Relaxed structures from a DFT study of interstitial H at the Si core of the 90° Shockley partial in SiC (F-43m)

They can include metastable forms and reference structures, such as a clean host or a free molecule. Learned potentials proposed many of the starting structures, and made any amorphous part.

The defect in the dipole's cell (C288HSi288, charge +3), relaxed in r2SCAN:
577
Lattice="15.0888 -15.1411 0.0158 16.9147 15.1411 -0.0209 0 0 12.3218" pbc="T T T"
C 8.442 -7.884 0.012
C 13.822 -7.881 0.006
C 19.14 -7.873 0.007
Si 15.606 -7.252 0.007
Si 20.908 -7.253 0.008
C 15.643 -5.363 0.009
C 20.929 -5.385 0.011
Si 22.701 -4.784 0.026
Si 12.088 -4.718 0.008
Si 17.432 -4.734 0.008
C 22.753 -2.902 0.026
C 27.845 -2.916 0.005
C 12.183 -2.819 0.016
C 17.536 -2.846 0.006
Si 14.032 -2.2 0.014
C 2.601 -0.318 0.001
C 14.275 -0.313 0.025
Si 16.092 0.325 0.004
C 16.276 2.211 0.005
C 27.269 2.158 0.001
C 11.072 2.348 0.005
Si 18.084 2.842 -0.002
Si 12.834 2.907 0.008
C 18.153 4.732 0.002
C 23.549 4.68 0.026
C 12.867 4.766 0.012
Si 25.351 5.325 0
Si 9.349 5.402 -0.006
Si 14.635 5.382 0.006
Si 19.952 5.35 0.004
C 9.341 7.246 0.002
C 14.636 7.256 0.007
C 19.966 7.251 -0.001
Si 11.107 7.86 0.023
Si 16.401 7.886 -0.001
Si 21.754 7.877 0.002
C 11.082 9.717 0.049
C 16.361 9.773 -0.007
C 21.729 9.786 -0.011
Si 12.828 10.358 0.005
Si 18.123 10.402 -0.014
Si 23.545 2.752 0.063
Si 24.523 -2.322 0.17
Si 10.912 0.509 0.152
C 25.057 -0.5 0.604
Si 8.784 0.532 1.185
C 26.59 -0.493 1.312
C 13.054 -12.934 1.54
Si 14.808 -12.291 1.542
C 14.739 -10.404 1.544
C 20.039 -10.376 1.536
Si 11.128 -9.806 1.549
Si 16.501 -9.765 1.544
C 11.129 -7.885 1.546
C 16.492 -7.884 1.546
C 21.78 -7.89 1.547
Si 12.928 -7.255 1.548
Si 18.261 -7.249 1.547
C 18.293 -5.371 1.548
C 7.546 -5.303 1.539
Si 9.361 -4.67 1.516
C 20.149 -2.872 1.543
C 3.817 -2.825 1.54
C 9.388 -2.713 1.475
Si 5.594 -2.192 1.539
Si 11.324 -2.164 1.543
Si 16.698 -2.206 1.545
C 22.171 -0.384 1.49
C 5.312 -0.291 1.522
C 16.931 -0.32 1.534
Si 18.763 0.31 1.502
Si 30.167 0.313 1.503
Si 3.422 0.351 1.518
C 3.267 2.23 1.52
C 18.96 2.197 1.531
C 8.458 2.333 1.471
Si 26.267 2.725 1.548
Si 20.797 2.801 1.534
Si 4.984 2.911 1.49
Si 15.431 2.853 1.547
Si 10.212 2.973 1.526
C 15.494 4.737 1.546
C 20.846 4.707 1.542
C 26.244 4.666 1.535
C 10.222 4.806 1.545
Si 6.702 5.403 1.519
Si 11.997 5.394 1.549
Si 17.278 5.367 1.542
C 22.666 7.248 1.545
C 17.289 7.257 1.54
Si 13.751 7.878 1.549
Si 19.069 7.883 1.537
C 13.714 9.752 1.548
C 19.037 9.782 1.53
Si 15.462 10.395 1.533
Si 20.812 10.411 1.526
C 15.371 12.281 1.519
Si 17.105 12.927 1.514
C 16.891 14.821 1.506
Si 23.549 -7.287 1.555
Si 7.543 -7.245 1.553
C 12.963 -5.351 1.552
C 23.542 -5.446 1.563
Si 20.068 -4.753 1.55
Si 25.292 -4.834 1.627
Si 14.772 -4.731 1.551
C 14.875 -2.837 1.556
Si 21.925 -2.273 1.556
Si 26.964 -2.328 1.553
C 11.703 -0.296 1.619
Si 13.49 0.337 1.579
C 13.64 2.222 1.552
Si 22.654 5.321 1.565
C 11.99 7.248 1.56
C 25.263 -2.993 1.715
C 24.385 2.106 1.654
Si 23.92 0.231 1.868
Si 8.528 -2.139 3.042
C 29.278 -0.336 3.003
C 8.853 -0.245 2.958
Si 21.342 0.267 3.02
Si 27.397 0.265 2.958
Si 7.614 2.935 3.018
C 15.721 -12.925 3.079
Si 17.459 -12.274 3.079
C 12.05 -10.421 3.085
C 17.398 -10.4 3.082
Si 13.83 -9.78 3.083
Si 19.147 -9.756 3.081
C 8.441 -7.886 3.092
C 13.823 -7.886 3.086
C 19.135 -7.892 3.086
Si 15.606 -7.255 3.086
Si 20.897 -7.272 3.087
Si 10.234 -7.238 3.083
C 15.645 -5.366 3.088
C 20.905 -5.42 3.09
C 10.252 -5.3 3.074
Si 22.67 -4.844 3.096
Si 6.641 -4.675 3.082
Si 12.08 -4.71 3.091
Si 17.432 -4.736 3.087
C 22.675 -3.02 3.092
C 27.848 -2.902 3.1
C 12.156 -2.804 3.105
C 17.534 -2.85 3.085
C 6.626 -2.704 3.07
Si 2.866 -2.211 3.074
Si 14.025 -2.196 3.098
Si 19.327 -2.225 3.081
C 2.64 -0.309 3.064
C 14.282 -0.309 3.119
C 19.545 -0.338 3.059
Si 0.812 0.327 3.057
Si 16.107 0.325 3.091
Si 10.866 0.4 3.112
Si 5.82 0.5 3.053
C 16.283 2.211 3.083
C 21.659 2.154 3.096
C 27.244 2.164 3.06
C 5.863 2.304 3.054
C 11.005 2.261 3.074
Si 18.091 2.84 3.076
Si 29.029 2.82 3.054
Si 12.805 2.872 3.085
C 12.846 4.743 3.09
C 18.158 4.733 3.08
C 23.546 4.679 3.126
C 7.586 4.778 3.062
Si 25.351 5.322 3.083
Si 9.349 5.41 3.082
Si 14.626 5.37 3.086
Si 19.957 5.352 3.081
C 14.63 7.247 3.087
C 9.337 7.253 3.088
C 19.975 7.26 3.077
Si 11.11 7.854 3.106
Si 16.399 7.883 3.08
Si 21.767 7.89 3.081
C 11.09 9.701 3.131
C 16.361 9.771 3.074
C 21.756 9.818 3.068
Si 12.827 10.361 3.094
Si 18.123 10.402 3.068
C 18.029 12.297 3.055
Si 14.463 12.917 3.05
Si 23.533 2.754 3.184
Si 24.356 -2.346 3.268
C 23.843 -0.514 3.732
C 22.304 -0.503 4.406
C 26.733 -0.38 4.543
Si 8.407 0.533 4.534
C 13.04 -12.937 4.614
Si 14.803 -12.295 4.617
C 14.735 -10.408 4.623
C 20.042 -10.375 4.624
Si 11.147 -9.783 4.626
Si 16.499 -9.768 4.623
C 11.138 -7.872 4.622
C 16.489 -7.887 4.626
C 21.782 -7.884 4.627
Si 18.258 -7.253 4.625
Si 23.549 -7.276 4.644
Si 7.542 -7.246 4.633
Si 12.933 -7.25 4.625
C 12.969 -5.351 4.625
C 18.287 -5.378 4.628
C 23.545 -5.428 4.649
C 7.545 -5.307 4.627
Si 20.061 -4.767 4.628
Si 9.358 -4.677 4.625
Si 14.776 -4.732 4.627
C 20.135 -2.895 4.625
C 3.821 -2.824 4.611
C 14.882 -2.841 4.629
C 9.382 -2.728 4.626
Si 21.907 -2.329 4.614
Si 26.958 -2.271 4.63
Si 5.597 -2.191 4.603
Si 16.701 -2.206 4.625
C 5.307 -0.284 4.6
C 16.935 -0.32 4.624
Si 18.744 0.314 4.605
Si 30.145 0.311 4.559
Si 3.428 0.359 4.6
C 3.272 2.234 4.603
C 13.634 2.228 4.628
C 18.949 2.203 4.619
C 8.455 2.323 4.598
Si 20.778 2.816 4.621
Si 26.338 2.805 4.633
Si 4.991 2.913 4.625
Si 10.233 2.945 4.624
Si 15.433 2.853 4.622
C 15.494 4.737 4.625
C 20.84 4.717 4.626
C 26.279 4.711 4.618
C 10.219 4.784 4.622
Si 22.647 5.333 4.647
Si 6.705 5.406 4.605
Si 11.997 5.387 4.635
Si 17.28 5.366 4.621
C 11.989 7.243 4.643
C 17.291 7.257 4.619
C 22.663 7.255 4.627
Si 13.752 7.874 4.629
Si 19.071 7.882 4.617
C 13.717 9.745 4.627
C 19.04 9.783 4.608
Si 15.462 10.397 4.613
Si 20.816 10.41 4.607
C 15.371 12.287 4.596
Si 17.107 12.929 4.592
C 16.89 14.823 4.566
Si 25.301 -4.822 4.686
C 25.278 -2.973 4.74
Si 11.286 -2.165 4.655
C 11.537 -0.264 4.696
Si 13.448 0.352 4.652
C 24.558 2.141 4.739
Si 24.987 0.258 4.952
Si 21.514 0.258 6.049
Si 8.327 -2.174 6.124
C 2.645 -0.314 6.137
C 7.827 -0.296 6.063
C 19.631 -0.34 6.106
C 29.363 -0.339 6.116
Si 0.804 0.328 6.132
Si 27.565 0.264 6.076
C 21.69 2.156 6.138
C 5.886 2.261 6.146
Si 29.041 2.831 6.147
Si 7.594 2.959 6.147
C 7.585 4.795 6.144
Si 18.127 10.405 6.149
C 18.036 12.301 6.135
Si 14.469 12.908 6.137
C 15.715 -12.925 6.155
Si 17.452 -12.274 6.159
C 12.054 -10.413 6.167
C 17.398 -10.396 6.161
Si 13.833 -9.776 6.166
Si 19.146 -9.74 6.16
C 8.442 -7.883 6.174
C 13.822 -7.881 6.167
C 19.141 -7.874 6.164
Si 15.606 -7.252 6.167
Si 20.908 -7.253 6.168
Si 10.239 -7.246 6.163
C 15.643 -5.362 6.17
C 20.928 -5.384 6.172
C 10.268 -5.325 6.153
Si 22.701 -4.784 6.187
Si 6.599 -4.714 6.167
Si 12.089 -4.719 6.164
Si 17.432 -4.734 6.168
C 22.752 -2.901 6.187
C 27.846 -2.915 6.166
C 6.528 -2.807 6.157
C 12.187 -2.819 6.163
C 17.536 -2.846 6.166
Si 2.877 -2.211 6.155
Si 14.036 -2.199 6.166
Si 19.338 -2.222 6.157
C 14.287 -0.312 6.166
Si 16.099 0.326 6.155
Si 6.062 0.386 6.167
C 16.279 2.212 6.163
C 27.269 2.158 6.161
C 11.081 2.358 6.17
Si 18.086 2.843 6.158
Si 23.545 2.753 6.224
Si 12.843 2.913 6.173
C 18.155 4.733 6.163
C 23.549 4.68 6.187
C 12.871 4.771 6.174
Si 25.351 5.325 6.162
Si 9.351 5.405 6.163
Si 14.639 5.385 6.168
Si 19.952 5.351 6.165
C 9.342 7.248 6.165
C 14.638 7.259 6.169
C 19.967 7.252 6.16
Si 11.108 7.861 6.186
Si 16.404 7.89 6.16
Si 21.755 7.878 6.164
C 11.082 9.718 6.21
C 16.365 9.777 6.154
C 21.731 9.787 6.151
Si 12.828 10.359 6.166
Si 24.522 -2.322 6.331
Si 10.936 0.521 6.312
C 25.057 -0.499 6.765
Si 8.836 0.519 7.402
C 26.591 -0.492 7.473
C 9.413 -2.731 7.625
C 13.055 -12.934 7.698
Si 14.81 -12.291 7.7
C 14.739 -10.405 7.703
C 20.033 -10.366 7.693
Si 11.129 -9.805 7.709
Si 16.501 -9.766 7.704
C 11.129 -7.885 7.706
C 16.492 -7.883 7.706
C 21.778 -7.884 7.708
Si 12.928 -7.254 7.708
Si 23.548 -7.286 7.718
Si 7.544 -7.242 7.716
Si 18.261 -7.249 7.706
C 18.292 -5.371 7.707
C 23.542 -5.444 7.724
C 7.55 -5.298 7.704
C 12.963 -5.348 7.711
Si 20.067 -4.752 7.711
Si 9.368 -4.675 7.675
Si 14.771 -4.729 7.71
C 20.148 -2.871 7.704
C 3.821 -2.821 7.705
C 14.874 -2.834 7.714
Si 21.924 -2.272 7.717
Si 26.964 -2.328 7.713
Si 5.596 -2.168 7.711
Si 11.345 -2.158 7.694
Si 16.697 -2.204 7.705
C 22.17 -0.383 7.651
C 5.282 -0.272 7.701
C 16.93 -0.318 7.692
Si 3.429 0.349 7.682
Si 13.518 0.336 7.723
Si 18.763 0.311 7.662
Si 30.172 0.314 7.658
C 3.259 2.231 7.68
C 13.654 2.223 7.71
C 18.961 2.198 7.692
C 8.461 2.32 7.654
Si 26.268 2.725 7.709
Si 20.798 2.802 7.695
Si 4.971 2.921 7.668
Si 15.438 2.855 7.707
Si 10.219 2.966 7.705
C 15.498 4.739 7.707
C 20.847 4.708 7.703
C 26.244 4.666 7.696
C 10.224 4.802 7.71
Si 22.655 5.323 7.726
Si 6.697 5.41 7.683
Si 11.999 5.393 7.714
Si 17.281 5.369 7.703
C 11.991 7.248 7.722
C 17.292 7.26 7.701
C 22.667 7.251 7.706
Si 13.752 7.879 7.71
Si 19.071 7.886 7.699
C 13.715 9.752 7.709
C 19.04 9.785 7.692
Si 15.463 10.396 7.694
Si 20.816 10.417 7.69
C 15.373 12.283 7.678
Si 17.108 12.928 7.673
C 16.901 14.822 7.654
Si 25.292 -4.833 7.788
C 11.765 -0.299 7.751
C 24.385 2.106 7.815
C 25.263 -2.993 7.876
Si 23.919 0.231 8.03
C 9.152 -0.28 9.104
Si 27.399 0.265 9.117
C 15.713 -12.925 9.239
Si 17.451 -12.277 9.242
C 12.051 -10.421 9.245
C 17.394 -10.4 9.243
Si 13.831 -9.78 9.244
Si 19.142 -9.751 9.242
C 13.822 -7.884 9.246
C 19.132 -7.888 9.246
Si 15.606 -7.254 9.247
Si 20.895 -7.268 9.247
Si 10.236 -7.238 9.245
C 15.643 -5.364 9.249
C 10.256 -5.302 9.236
Si 6.65 -4.651 9.247
Si 17.432 -4.735 9.248
C 17.532 -2.848 9.247
C 6.646 -2.657 9.239
Si 2.858 -2.208 9.235
Si 19.326 -2.224 9.242
Si 8.607 -2.121 9.199
C 2.617 -0.307 9.221
C 19.542 -0.337 9.222
C 29.282 -0.336 9.16
Si 0.807 0.326 9.215
Si 21.34 0.267 9.181
C 11.029 2.242 9.233
C 16.287 2.213 9.245
C 27.245 2.164 9.22
C 5.825 2.338 9.223
Si 18.092 2.841 9.238
Si 29.03 2.82 9.214
Si 7.585 2.943 9.184
Si 12.81 2.866 9.246
C 18.161 4.735 9.241
C 7.58 4.787 9.219
Si 25.351 5.322 9.244
Si 9.345 5.408 9.243
Si 14.627 5.369 9.247
Si 19.959 5.354 9.243
C 14.631 7.247 9.248
C 9.337 7.252 9.25
C 19.978 7.263 9.238
Si 16.398 7.883 9.241
Si 21.771 7.896 9.242
C 16.36 9.771 9.235
C 21.763 9.829 9.23
Si 18.121 10.401 9.229
C 18.024 12.295 9.216
Si 14.464 12.917 9.21
C 8.442 -7.885 9.254
C 20.904 -5.417 9.251
Si 22.67 -4.842 9.257
Si 12.081 -4.707 9.252
C 22.675 -3.019 9.252
C 27.849 -2.902 9.26
C 12.16 -2.801 9.266
Si 14.027 -2.191 9.259
C 14.289 -0.306 9.282
Si 16.109 0.327 9.253
Si 10.924 0.354 9.262
Si 5.773 0.517 9.278
C 21.658 2.155 9.258
Si 23.534 2.754 9.345
C 12.851 4.74 9.251
C 23.546 4.68 9.287
Si 11.109 7.853 9.267
C 11.09 9.701 9.292
Si 12.827 10.361 9.255
Si 24.356 -2.346 9.429
H 7.198 0.194 9.56
C 23.843 -0.514 9.893
C 22.304 -0.503 10.567
Si 8.369 0.517 10.573
C 26.735 -0.38 10.703
Si 30.144 0.311 10.721
C 8.445 2.316 10.731
C 16.885 14.823 10.728
C 13.038 -12.937 10.776
Si 14.8 -12.296 10.779
C 14.734 -10.408 10.785
C 20.03 -10.363 10.789
Si 11.147 -9.782 10.787
Si 16.498 -9.768 10.784
C 11.139 -7.871 10.784
C 16.488 -7.886 10.788
C 21.779 -7.881 10.788
Si 18.257 -7.253 10.787
Si 23.548 -7.276 10.804
Si 7.542 -7.243 10.793
Si 12.933 -7.248 10.787
C 18.287 -5.377 10.79
C 23.544 -5.428 10.809
C 7.548 -5.302 10.787
C 12.968 -5.348 10.788
Si 20.061 -4.767 10.789
Si 25.301 -4.822 10.846
Si 9.363 -4.677 10.789
Si 14.775 -4.73 10.79
C 20.134 -2.895 10.786
C 3.806 -2.832 10.771
C 14.879 -2.839 10.794
C 9.4 -2.737 10.796
Si 21.907 -2.329 10.775
Si 26.959 -2.271 10.79
Si 5.568 -2.161 10.766
Si 11.299 -2.16 10.824
Si 16.698 -2.205 10.789
C 5.155 -0.277 10.796
C 16.93 -0.319 10.791
Si 3.384 0.34 10.787
Si 13.451 0.348 10.824
Si 18.742 0.314 10.769
C 3.251 2.231 10.77
C 13.639 2.225 10.792
C 18.948 2.203 10.782
Si 20.777 2.816 10.783
Si 26.339 2.805 10.794
Si 4.965 2.925 10.777
Si 10.223 2.924 10.767
Si 15.433 2.852 10.785
C 15.495 4.736 10.786
C 20.84 4.718 10.787
C 26.28 4.71 10.779
C 10.217 4.772 10.778
Si 22.648 5.334 10.807
Si 6.697 5.41 10.763
Si 11.993 5.38 10.793
Si 17.279 5.365 10.782
C 11.987 7.238 10.803
C 17.29 7.255 10.78
C 22.664 7.256 10.787
Si 13.75 7.871 10.789
Si 19.07 7.881 10.778
C 13.715 9.742 10.788
C 19.036 9.779 10.769
Si 15.46 10.395 10.773
Si 20.811 10.411 10.767
C 15.368 12.285 10.757
Si 17.103 12.928 10.752
C 25.278 -2.973 10.901
C 11.577 -0.267 10.877
C 24.558 2.141 10.9
Si 24.988 0.259 11.112
C 7.813 -0.286 12.139
Si 21.514 0.258 12.21
Si 27.565 0.264 12.238
C 15.708 -12.926 12.322
Si 17.446 -12.274 12.32
C 12.054 -10.414 12.329
C 17.395 -10.396 12.326
Si 13.832 -9.776 12.328
Si 19.144 -9.739 12.324
Si 10.238 -7.245 12.326
C 10.267 -5.323 12.319
Si 6.596 -4.712 12.322
C 6.522 -2.805 12.31
Si 2.863 -2.213 12.316
Si 8.319 -2.164 12.266
Si 19.338 -2.222 12.318
C 19.631 -0.34 12.267
C 29.362 -0.339 12.279
Si 0.787 0.324 12.307
Si 6.032 0.382 12.275
C 21.69 2.156 12.299
C 5.878 2.261 12.29
Si 29.04 2.831 12.31
Si 7.586 2.956 12.279
C 7.582 4.794 12.296
C 18.027 12.295 12.296
Si 14.468 12.908 12.299
